With ωB97M-V//ωB97X-D3(BJ), we obtain for the gas-phase ion-pair formation e⁻ + CH2=CMeCOOMe → CH3C(CH2)CO2⁻ + CH3⁺ + e⁻ (parent molecule: methyl methacrylate) (remark: not checked against measurements) a thermochemical threshold energy at 0 K of 10.09 eV.

Calculations on the EI fragmentation LiCl + e⁻ → Cl⁺ + Li + 2e⁻ in the gas phase with B2GP-PLYP-D3(BJ)//ωB97X-D3(BJ) (remark: not checked against measurements) yield a thermochemical threshold energy at 0 K of 17.58 eV.

With B2GP-PLYP-D3(BJ)//ωB97X-D3(BJ), we obtain for the gas-phase ion-pair formation e⁻ + ZnEt(NH2) → Zn(NH2)⁻ + C2H5⁺ + e⁻ (remark: not checked against measurements) a thermochemical threshold energy at 0 K of 9.84 eV.

With B2GP-PLYP-D3(BJ)//ωB97X-D3(BJ), we obtain for I⁻ production by DEA to gas-phase SnBrI2 with SnBrI as the neutral fragment (remark: not checked against measurements) a thermochemical threshold energy at 0 K of -1.96 eV.